First-principles data

Calculations on one impact of a neutral 50 eV Ar atom on Cl-terminated Si(100)-(2×1) (one Cl per dimer atom) (incident along the normal, aimed at a point 0.1 Å from the highest atom, which is Cl, on a line that passes 0.10 Å from Cl 1.9 Å above the top and 0.67 Å from Si at the top, slab at 0 K, depths below the host's highest atom, negative above it) with r²SCAN molecular dynamics (remark: one trajectory, not a mean) yield a projectile depth in the 0.8 fs snapshot of -5.61 Å, a projectile depth in the 5 fs snapshot of -4.96 Å, a projectile depth in the 9.2 fs snapshot of -4.31 Å, a projectile depth in the 13.5 fs snapshot of -3.66 Å, a projectile depth in the 18.8 fs snapshot of -3.05 Å and a projectile depth in the 20.1 fs snapshot of -2.96 Å.
With r²SCAN molecular dynamics, we obtain for one impact of a neutral 6.8 eV Xe atom on clean Pt(111) (polar angle of incidence 30°, impact parameters of 2.00 Å and 1.15 Å with respect to two first-layer Pt atoms, surface temperature 0 K, depth counted downward from the top host atom) (remark: one trajectory, not a mean) a projectile depth in the 160.7 fs snapshot of -1.92 Å, a projectile depth in the 190.7 fs snapshot of -2.36 Å, a projectile depth in the 220.7 fs snapshot of -2.84 Å, a projectile depth in the 280.7 fs snapshot of -3.81 Å and a projectile depth in the 310.7 fs snapshot of -4.28 Å.
Calculations on one impact of a neutral 25 eV He atom on bare W(100) (incident along the normal, on a line that passes 0.42 Å from W at the top and 1.76 Å from W 1.5 Å below the top, slab at 0 K, depths below the host's highest atom, negative above it) with r²SCAN molecular dynamics (remark: one trajectory, not a mean) yield a projectile depth in the 0.4 fs snapshot of -3.47 Å, a projectile depth in the 2.2 fs snapshot of -2.82 Å, a projectile depth in the 4.1 fs snapshot of -2.17 Å, a projectile depth in the 6 fs snapshot of -1.52 Å, a projectile depth in the 8.5 fs snapshot of -0.88 Å and a projectile depth in the 11 fs snapshot of -1.12 Å.
Calculations on one impact of a neutral 5 eV F atom on clean Cu(111) (perpendicular incidence, nominal impact point 0.1 Å from the topmost Cu, incidence axis 0.10 Å from Cu in the top layer and 1.36 Å from Cu 2.1 Å below that layer, Ts = 0 K, depth zero at the host's topmost atom and increasing into the bulk) with r²SCAN molecular dynamics (remark: one trajectory, not a mean) yield a projectile depth in the 54.6 fs snapshot of -2.82 Å and a projectile depth in the 70.7 fs snapshot of -3.40 Å.
Calculations on one impact of a neutral 25 eV H atom on adsorbate-free monoclinic HfO2(-111) (θ = 0° from the surface normal, impact parameter b = 0.80 Å (O, depth 1.2 Å) and 1.59 Å (Hf, depth 1.2 Å), T_slab = 0 K, depth = 0 at the topmost host atom, negative above) with r²SCAN molecular dynamics (remark: the slab is thin for this impact; one trajectory, not a mean) yield a projectile depth in the 31.6 fs snapshot of 14.73 Å.
Calculations on one impact of a neutral 25 eV Ar atom on a-SiO2 (free OH areal density 1.4 nm⁻²) (θ = 0° from the surface normal, impact parameter b = 0.34 Å (O, depth 0.6 Å) and 1.46 Å (Si, depth 1.2 Å), T_slab = 0 K, depth = 0 at the topmost host atom, negative above) with r²SCAN molecular dynamics (remark: one trajectory, not a mean; a learned potential made the glass) yield a projectile depth in the 49.4 fs snapshot of 0.37 Å, a projectile depth in the 67.4 fs snapshot of 0.74 Å, a projectile depth in the 100.4 fs snapshot of 1.38 Å, a projectile depth in the 148.4 fs snapshot of 2.23 Å, a projectile depth in the 262.4 fs snapshot of 1.63 Å and a projectile depth in the 329.9 fs snapshot of 0.58 Å.
Calculations on one impact of a neutral 25 eV He atom on two-dimensional MoS2 monolayer (normal incidence, impact parameters 1.44 and 1.89 Å to two top-layer S atoms, slab at 0 K, depth measured from the topmost host atom, positive inward) with r²SCAN molecular dynamics (remark: one trajectory, not a mean) yield a projectile depth in the 10.3 fs snapshot of 0.65 Å, a projectile depth in the 12.5 fs snapshot of 1.28 Å, a projectile depth in the 17 fs snapshot of 2.55 Å, a projectile depth in the 21.3 fs snapshot of 3.83 Å, a projectile depth in the 23.2 fs snapshot of 4.48 Å and a projectile depth in the 27.1 fs snapshot of 5.77 Å.